DFT results

Formula  System  Functional  Remark  Segregation energy relative to the same defect in bulk MoSi₂ (negative = favourable) [eV]
diffusion of the Si vacancy along the coincidence interface of tetragonal MoSi2(110) with TiN(001)  6:12 surface unit cells, twist angle 1.7°, in-plane strain in TiN of 2.7% and -3.8%  r2SCAN  this method missed its lab check; an idealized interface  -1.52
diffusion of the pair of substitutional Ta and a vacancy on Si sites along the (211) twin boundary in C11b MoSi2  -  PBEsol  not checked against measurements; may be too low, as the bulk's cell is small  -2.91